orthorhombic ZrHf$_2$N$_4$ (space group No. 63) by r²SCAN => electron DOS effective mass 0.63 m0, 300 K effective density of conduction-band states N$_C$ 1.2e+19 cm^-3, energy distance from the lowest conduction band to the next 0.71 eV, hole effective mass 0.91 m0, hole DOS effective mass 1.3 m0, valence-band effective DOS at 300 K 3.9e+19 cm^-3
C13H10N2O4 (space group P21) by r2SCAN+rVV10 => electron DOS effective mass 5.6 m0, 300 K effective density of conduction-band states N$_C$ 3.3e+20 cm^-3, energy distance from the lowest conduction band to the next 0.00 eV, hole effective mass 6.0 m0, hole DOS effective mass 4.4 m0, valence-band effective DOS at 300 K 2.3e+20 cm^-3
tetragonal ordered Hg$_{0.8}$Cd$_{0.2}$Se (space group No. 119) by r2SCAN+rVV10 => reflectivity for light of wavelength 450 nm 31 %, reflectivity for light of wavelength 550 nm 33 %, reflectivity for light of wavelength 633 nm 29 %, reflectivity for light of wavelength 650 nm 29 %
Ba2CaGa3Sn4 (space group P-4m2) by r²SCAN => theoretical band gap including spin-orbit coupling 0.00 eV
SrCa3Cu4 (space group P3m1) by r2SCAN+rVV10 => incompressibility 30 GPa
Ag2MgBr4 (space group I-42m) by r2SCAN+rVV10 => ΔE(VB1–VB2) 0.00 eV
orthorhombic Bi$_6$Pd$_6$Ca (space group No. 71) by r²SCAN => 4d-projected electron count per Pd site in the occupied bands 9.4, occupied Pd 4d band centre relative to E$_F$ -2.83 eV, 6s-projected electron count per Bi site in the occupied bands 1.8, occupied Bi 6s band centre relative to E$_F$ -11.12 eV, 6p-projected electron count per Bi site in the occupied bands 3.2, occupied Bi 6p band centre relative to E$_F$ -3.48 eV
ScNi2Si2 (space group P4/nmm) by r²SCAN => ΔE$_f$ -0.81 eV atom⁻¹
monoclinic SnCo$_2$La$_2$ (space group No. 15) by r²SCAN => ρλ figure of merit along the worst transport axis 60.5 ×10⁻¹⁶ Ω m²
monoclinic SrEuO$_2$H$_2$I$_2$ (space group No. 8) by r²SCAN => magnetic polarization J 0.43 T
cubic AlIrRuTi (space group No. 216) by HSE => theoretical E$_g$ 0.94 eV
tetragonal ZnRh$_3$Mo$_2$ (space group No. 123) by r²SCAN => reflectivity for light of wavelength 450 nm 65 %, reflectivity for light of wavelength 550 nm 64 %, reflectivity for light of wavelength 633 nm 64 %, reflectivity for light of wavelength 650 nm 64 %